Simulation summary

r2SCAN+rVV10 gives Bi2PbPo4 (R-3m) an exfoliation energy per unit area of 24.3 meV Å⁻², a per-atom exfoliation energy of 62 meV/atom and a depth of the monolayer valence band maximum below the vacuum level of 5.05 eV. r2SCAN+rVV10 gives BaRh2F12 (P-1) an exfoliation energy per unit area of 17.6 meV Å⁻², a per-atom exfoliation energy of 28 meV/atom, a depth of the monolayer valence band maximum below the vacuum level of 8.86 eV and an electron affinity of the monolayer of 8.49 eV.